Calculated properties

At the r2SCAN+rVV10 level, a (110)-oriented Ba₂LiI₅ surface [I4/mcm] shows a surface energy of 0.3 J/m2.

At the r2SCAN+rVV10 level, the (110) surface of CdZnO2 [I-42d] shows a surface energy of 1.2 J/m2.

At the r²SCAN level, a (331)-oriented half-Heusler CuMgSb surface shows a surface energy of 0.9 J/m2.

According to r2SCAN+rVV10, a (110)-oriented Ir₄Ba₃Ge₄ surface [I4̄3m] has a surface energy of 1.1 J/m2.

According to r²SCAN, a (112̄0)-oriented PtLi₂ surface [P6/mmm] has a surface energy of 0.9 J/m2.

At the r2SCAN+rVV10 level, a (0001)-oriented BeYGe surface [P6₃/mmc] shows a surface energy of 2.0 J/m2.

According to r²SCAN, a (110)-oriented GaPdPt₂ surface [P4/mmm] has a surface energy of 1.7 J/m2.

At the PBE level, a (112̄0)-oriented Au₄Ca₃ surface [R3̄] (another cut of the same face) shows a surface energy of 0.7 J/m2.

At the r²SCAN level, the (111) surface of rock-salt PbTe [Fm-3m] shows a surface energy of 0.3 J/m2.

According to r2SCAN+rVV10, a (001)-oriented Ir₂CsSb₂ surface [I4/mmm] (another cut of the same face) has a surface energy of 0.6 J/m2.

According to PBE, a (111)-oriented Mo₂Hf surface [Fd3̄m] has a surface energy of 2.8 J/m2.

According to r²SCAN, a (116)-oriented Au₃Mg surface [I4/mmm] has a surface energy of 1.0 J/m2.

According to r2SCAN+rVV10, the (110) surface of KPd3Si [Pm-3m] (remark: perhaps lowered by a distortion) has a surface energy of 0.6 J/m2.

According to r2SCAN+rVV10, a (110)-oriented AuLiO₂ surface [I4₁22] (remark: perhaps lowered by a distortion) has a surface energy of 1.7 J/m2.

According to r²SCAN, a (010)-oriented Ir₂RuSrB₂ surface [Cmmm] (another cut of the same face) has a surface energy of 2.2 J/m2.

At the PBE level, a (101)-oriented Ag₂BaSi₂ surface [I4/mmm] shows a surface energy of 0.7 J/m2.